VTiNbS6 (space group Cm) | rev-vdW-DF2 | ⟨d⟩ from the Ti site to its 6 NNs: 2.435 angstrom